Calculated properties

With optB86b-vdW, we obtain for Nb$_{3}$W (#223) (+1.12% shear deformation between [001] and [110]) a calculated band gap of 0.00 eV.

With HSE06, we obtain for Ga7As6Bi (I-4m2) a calculated band gap of 0.47 eV.

With HSE12s, we obtain for Al4As3Sb (Amm2) a calculated band gap of 1.45 eV.

Calculations on ScCdNi4 (F-43m) (+2% uniaxial strain along [001]) with HSE06 yield a calculated band gap of 0.00 eV.

With PBEsol, we obtain for Cu$_{3}$Ga (#139) a calculated band gap of 0.00 eV.

Calculations on lithium gallium selenide (#156) with HSE06 yield a calculated band gap of 0.88 eV. As measured, LiGaSe2 (Pna21) has a band gap of 3.65 eV (single crystal, 298 K).

With mTASK, we obtain for CaGeN (#129) (+2% uniaxial deformation along [001]) a calculated band gap of 0.00 eV.

With LAK, we obtain for Al$_{3}$InTe$_{4}$ (#121) a calculated band gap of 0.00 eV.

Calculations on LaPdSi (I41md) (+1.5% uniaxial strain along [110]) with r2SCAN+SOC yield a calculated band gap of 0.00 eV.

Calculations on Pt$_{2}$AgSn (#225) with HSE06 yield a calculated band gap of 0.00 eV.

With mTASK, we obtain for tin disulfide (#166) (+1.5% uniaxial deformation along [1$\bar{1}$00]) a calculated band gap of 2.31 eV. When unstrained SnS2 (CdI2 type, P-3m1) is measured, the band gap is 2.21 eV (single crystal, 300 K, indirect, allowed transitions, optical absorption).

Calculations on La$_{3}$YLu$_{2}$Se$_{3}$S$_{3}$ (#8) with HSE12s yield a calculated band gap of 0.00 eV.

With PBE0, we obtain for HgZn$_{4}$Se$_{4}$Te (#44) a calculated band gap of 1.73 eV.

Calculations on scandium aluminate (#11) (ε$_{biax}$ = +1.5% in the (100) plane) with HSE06 yield a calculated band gap of 6.58 eV.

With HSE06, we obtain for TaPd$_{2}$ (#63) (ε$_{biax}$ = +1.6% in the (001) plane) (remark: doubtful) a calculated band gap of 0.00 eV.

With GW (G0W0@r2SCAN), we obtain for SiAsN (P213) a calculated band gap of 1.47 eV.